First-principles data

Formula	Space group	Case	Theory	Remark	Result
diamond (C)	-	substitutional Zn (Zn_C), charge -1, spin 1/2, about C3v symmetry, nucleus: C with 4 C at 1.53 to 1.55 Å, 2.35 Å from the atom with the most spin, mean of 3 alike	r2SCAN on HSE06 geometries	in a test radical the isotropic part was over 25% off the all-electron value	A_iso(¹³C) 31.1 MHz; dipolar part of the ¹³C hyperfine interaction, (A∥ − A_iso)/2 4.90 MHz
4H-SiC	-	substitutional Re impurity at the Si site (Re_Si), 4H polytype, charge +1, spin 1, on the quasi-cubic site of Si, about C3v symmetry, nucleus: C with 3 Si at 1.89 to 1.91 Å and 1 Re at 1.97 Å, 1.97 Å from the atom with the most spin, mean of 3 alike	DD-PBE0 on HSE06 geometries	-	A_iso(¹³C) -11.7 MHz; dipolar part of the ¹³C hyperfine interaction, (A∥ − A_iso)/2 -0.95 MHz; net spin within the atom's Voronoi cell 0.050 electrons
Hf1 O4 Zr1	Pc	pair made of a substitutional C impurity at the O site and a substitutional Mg impurity at the Hf site (C_O–Mg_Hf), polar orthorhombic phase, Hf and Zr in alternate (001) planes, charge +1, spin 1/2, on the O site with 2 Hf and 1 Zr at a mean 2.11 Å, about C1 symmetry, nucleus: C with 2 O at 1.38 to 1.41 Å, 1 Mg at 2.23 Å and 1 Hf at 2.26 Å, part of the defect and with the most spin	DD-PBE0 on HSE06 geometries	this charge is never the stable one	A_iso(¹³C) 66.9 MHz; dipolar part of the ¹³C hyperfine interaction, (A∥ − A_iso)/2 60.2 MHz; net spin within the atom's Voronoi cell 0.560 electrons
m-ZrO₂	-	pair made of a substitutional C impurity at the O site and a substitutional Ca impurity at the Zr site (C_O–Ca_Zr), charge -1, spin 1/2, on the O site with 3 Zr at a mean 2.09 Å, about C1 symmetry, nucleus: C with 1 O at 1.44 Å and 2 Zr at 2.15 to 2.25 Å, part of the defect and with the most spin	DD-PBE0 on HSE06 geometries	-	A_iso(¹³C) 72.2 MHz; dipolar part of the ¹³C hyperfine interaction, (A∥ − A_iso)/2 60.9 MHz; net spin within the atom's Voronoi cell 0.690 electrons
α-Al₂O₃	R3̄c	pair made of a substitutional C impurity at the Al site and a substitutional Cl impurity at the O site (C_Al–Cl_O), charge +1, spin 1/2, about C1 symmetry, nucleus: C with 3 O at 1.35 to 1.41 Å, part of the defect and with the most spin	HSE06 hybrid DFT	-	A_iso(¹³C) 607 MHz; dipolar part of the ¹³C hyperfine interaction, (A∥ − A_iso)/2 78.2 MHz; net spin within the atom's Voronoi cell 0.689 electrons; PAW-sphere s spin population of the atom 0.091 electrons; atomic p spin population ρp (PAW sphere) 0.395 electrons
BN	F-43m	C on B's site next to O on N's site, charge -1, spin 1/2, about Cs symmetry, nucleus: C with 2 N at 1.43 Å and 1 B at 1.58 Å, part of the defect and with the most spin	HSE06 hybrid DFT	-	A_iso(¹³C) 318 MHz; dipolar part of the ¹³C hyperfine interaction, (A∥ − A_iso)/2 78.0 MHz; net spin within the atom's Voronoi cell 0.668 electrons; PAW-sphere s spin population of the atom 0.056 electrons; atomic p spin population ρp (PAW sphere) 0.418 electrons